Simulation summary

Crystal	Symmetry	Case	Functional	Remark	Result
Hf<sub>1.25</sub>Sc<sub>3.75</sub>Ga<sub>3</sub>	P6<sub>3</sub>/mcm, no. 193	random mixed crystal	r2SCAN meta-GGA	-	E<sub>f</sub> -0.6 eV per atom
W<sub>2</sub>Rb<sub>3</sub>Cl<sub>9</sub>	P6<sub>3</sub>/mmc, no. 194	(0001) slab, Rb termination above 3 Cl, from the bulk band edges	HSE06 hybrid DFT	-	ionization energy 5.3 eV
Li2CaGeO4	I-42m	N on O's site	HSE06 hybrid DFT	-	donor level (+1/0) above E<sub>v</sub> 1.43 eV; donor ionization energy (+1/0) 4.75 eV; acceptor ionization energy (0/-1) 2.79 eV; acceptor level (0/-1) below E<sub>c</sub> 3.38 eV
IrSr<sub>2</sub>O<sub>5</sub>	Pnma, no. 62	(001) slab, SrO termination above 2 O	r2SCAN meta-GGA	-	surface relaxation Δz of the outer O atoms (relative to the slab center, outward positive) -0.05 Å; surface relaxation Δz of the outer Sr atoms (relative to the slab center, outward positive) -0.25 Å
CrTa2O6	P21/c	-	r2SCAN+U	-	energy above hull (E<sub>hull</sub>) 22 meV per atom; ρ<sub>calc</sub> 8.10 g/cm3; E<sub>form</sub> (SOC) -2.909 eV per atom
BaMn(PO4)F2	P21/c	(12-1) surface, ending in F over F (out of OF), O, 2 Mn and O, from the bulk band edges	r2SCAN+U	-	electron affinity (EA) 5.1 eV
Be2Ge2As3P	C2	(100) surface, ending in half a plane of As over BeGe, from the bulk band edges	HSE06 hybrid DFT	-	ionization energy 5.6 eV
SrBiTaO6	P-31c	(10-10) surface, ending in Bi (out of BiTa) over half a plane of O, half a plane of O, Ta (out of BiTa) and Sr2O4, from the bulk band edges	r2SCAN meta-GGA	-	ionization energy 6.4 eV
Co2Ta9S6	P-62m	(11-20) surface, ending in S (out of Ta2S) over 2 Ta and Ta and, on the other side, ending in 2 S over 2 Ta (out of Ta2S) and S	r2SCAN meta-GGA	-	average surface energy 1.38 J m⁻²; average of the principal surface stresses (mean of both faces, tension positive) -0.7 N/m
Be<sub>4</sub>CdTe<sub>5</sub>	I-4m2, no. 119	(100) slab, Be4CdTe5 termination above Be4CdTe5	r2SCAN+rVV10	-	surface relaxation Δz of the outer Cd atoms (relative to the slab center, outward positive) -0.42 Å
In<sub>4</sub>Ir<sub>4</sub>Sr<sub>3</sub>	I-43m, no. 217	(100) slab, a half layer of Sr termination above 2 Ir	r2SCAN meta-GGA	-	average surface energy 1.19 J m⁻²; average of the principal surface stresses (mean of both faces, tension positive) 0.3 N/m
Pb<sub>2</sub>NaIO<sub>6</sub>	P2<sub>1</sub>/c, no. 14	(100) slab, a half layer of Na termination above O	r2SCAN meta-GGA	-	azimuthally averaged tensile surface stress 0.5 N/m
C<sub>6</sub>H<sub>6</sub>CuN<sub>8</sub>O<sub>4</sub>	P2<sub>1</sub>/c, no. 14	(10-2) slab, a half layer of H termination above a half layer of H and CH, from the bulk band edges	r2SCAN+rVV10	-	electron affinity (EA) 4.0 eV
Ba2Bi2O5	P21/c	N on O's site, site 2a at 0 0 0, in the growth that favours it most	r2SCAN with HSE06 band edges	further charges may be stable	formation energy (E<sub>F</sub> = E<sub>g</sub>/2) 3.16 eV
CdTlSb	Pnma	(001) surface, ending in Tl over CdSb	r2SCAN+rVV10	-	azimuthally averaged tensile surface stress 1.0 N/m
CuGa<sub>2</sub>O<sub>10</sub>Se<sub>3</sub>	Pmna, no. 53	(010) slab, a half layer of O termination above Se, Ga, 2 O, a half layer of O and O	r2SCAN meta-GGA	-	position of filled surface states above the valence band edge 0.15 eV; azimuthally averaged tensile surface stress -0.6 N/m
UHSeBr	R3m	-	r2SCAN+rVV10	-	vertical distance between the top and bottom atoms of a layer 3.75 Å; single-layer strain on separation from the parent crystal 0.0 %; interlayer spacing in the crystal 6.87 Å; minimum interlayer atom–atom distance 3.84 Å
CuAl3P2Se2	P-4m2	-	r2SCAN meta-GGA	-	V/N 21 Å3/atom
Ca3InP3	Pnma	self-trapped hole	r2SCAN meta-GGA	no self-trapped carrier was found	stabilisation energy of the self-trapped state 0.00 eV
FrSbO3	R-3	-	r2SCAN+rVV10	-	energy per unit area required to peel a layer from the bulk 9.4 meV/Å^2; E<sub>exfol</sub>/atom 24 meV per atom; IE (monolayer) 4.00 eV
TiCuAgTe<sub>3</sub>	C2/m, no. 12	(20-1) slab, Te termination above Te and TiTe, from the bulk band edges	HSE06 hybrid DFT	-	electron affinity (EA) 4.5 eV
MgZnTeSe	R3m	interstitial H	r2SCAN+rVV10 with HSE06 band edges	-	transition level (+1/-1) above E<sub>v</sub> 0.92 eV; transition level (+1/-1) below E<sub>c</sub> 1.62 eV
BaMg<sub>2</sub>B<sub>2</sub>O<sub>6</sub>	P-1, no. 2	(001) slab, MgO termination above B, from the bulk band edges	HSE06 hybrid DFT	-	ionization energy 6.4 eV
SrIn	Fdd2	In and Sr on each other's sites, charge: 0	r2SCAN meta-GGA	-	antisite pair formation energy (nearby sites) 2.22 eV